Calculated properties

With optB88-vdW//r2SCAN+rVV10, we obtain for the reaction O-H* + Mo(C6H6)2 → O-Mo(C6H6)(C6H6·H)* on methylated amorphous SiO2 with 2.8 × 10¹⁴ Si-CH3/cm² and 1.4 × 10¹⁴ OH/cm² (SiOCH model) (1.45 nm² cell) (remark: not checked against measurements; a structure isn't fully relaxed; one patch of a glass that a learned potential made; the slab may have a lower form) a reaction energy before product desorption, relative to the separated reactants of -0.75 eV.
Calculations on the reaction Si2H6(g) → Si2H5* + H* (dissociative adsorption) at two neighbouring top atoms (bare Si and bare Si) on Si(111) surface with its remaining dangling bonds terminated by H (1.15 nm² cell) with HSE06-D3(BJ)//r2SCAN+rVV10 (remark: not checked against measurements) yield an adsorption energy before reaction, E(adsorbed) − E(separated) of -0.45 eV and an overall reaction energy, from the separated reactants to the product of -2.81 eV.
With HSE, we obtain for F_i–Mg_Zn in monoclinic InGaZnO4 (space group No. 10) (Ga and Zn ordered in rows, charge 0, spin 1/2, about C1 symmetry, nucleus: Ga with 5 O at 1.88 to 2.12 Å, 3.55 Å from the atom with the most spin) (remark: a lower, rearranged state exists; the isotropic part lacks core polarization) a gallium-69 hyperfine parameter along the principal axis of weakest coupling of -29.8 MHz, a ⁶⁹Ga principal hyperfine coupling constant (second largest in magnitude) of -37.5 MHz and a ⁶⁹Ga principal hyperfine coupling constant (largest in magnitude) of -38.7 MHz.
Calculations on the reaction Al(acac)(CH3)2* → Al(CH3)2* + acac* on Ru(10-15) (acac: acetylacetonate) with r2SCAN+rVV10//rev-vdW-DF2 (remark: the same calculation in rev-vdW-DF2 missed its lab check; only an estimate, as no saddle converged; further bonds break past the saddle) yield an energy barrier for the surface reaction from the adsorbed initial state of 0.32 eV and an Ea,app (from the gas-phase reactant) of -3.18 eV.
Calculations on the loss of one Cl atom from adsorbed MoOCl to the Mo(321) surface, leaving MoO* and Cl* with harmonic transition-state theory on r2SCAN+rVV10//rev-vdW-DF2 (remark: the same calculation in rev-vdW-DF2 missed its lab check on barriers) yield a log10 k_fwd (s⁻¹) at 200 °C of 11.9, a log10 k_fwd (s⁻¹) at 300 °C of 12.0, a log10 k_fwd (s⁻¹) at 400 °C of 12.0 and a log10 of the reverse rate coefficient in s⁻¹ per surface site at 300 °C, for unit coverages of the reacting species of 7.4.
Calculations on the splitting of surface-bound SiH2N(C(CH3)(NCH3))(CH3) into surface-bound SiHN(C(CH3)(NCH3))(CH3) and one hydrogen adatom on the NiSi(111) face terminated by both nickel and silicon with harmonic transition-state theory on rev-vdW-DF2 (remark: this method missed its lab check on barriers; the surface itself rearranges; the barrier may be too low, as DFT didn't follow the whole path) yield a log10 of the reverse rate coefficient in s⁻¹ per surface site at 300 °C, for unit coverages of the reacting species of 5.2.
Calculations on the reaction O-[C6H15Si]* + HfCp(NMe2)3 → O-Hf(C5H5)(NMe2)2* + [C6H15Si]NMe2 (HfCp(NMe2)3 = (cyclopentadienyl)tris(dimethylamido)hafnium) at a full inhibitor layer of butyl(dimethylamino)dimethylsilane (bound by SiMe2(nBu)(NMe2) + H* → SiC6H15* + C2H7N; 2.5 per nm²) on amorphous HfO2 with 6.7 OH/nm² (1.19 nm² cell, gas at 10 Pa) with transition-state theory on r2SCAN+rVV10 (remark: not checked against measurements; from a constrained structure, not a true saddle; one patch of a glass that a learned potential made; with estimated vibrations) yield an Arrhenius activation energy of the reaction from the adsorbed state at 250 °C of 4.35 eV, a log10 of the first-order pre-exponential factor for reaction of the adsorbed species in s⁻¹ at 250 °C of 8.1, a log10[k(250 °C)/s⁻¹] for the adsorbed precursor state reacting of -33.9 and a log10 of the reaction probability per surface collision at 250 °C of -46.8.